DFT results

We ran the relaxation of a second structure type (r2SCAN+rVV10) on BaO (P6<sub>3</sub>/mmc, no. 194) and found that its calculated change of the functional's gap to the rock-salt form is -0.12 eV and its change of volume to the rock-salt form is -14.4 %.
We ran the relaxation of a second structure type (r2SCAN+rVV10) on wurtzite InAs (P6<sub>3</sub>mc, no. 186) and found that its calculated change of the functional's gap to the rock-salt form is -0.18 eV and its change of volume to the rock-salt form is -19.5 %.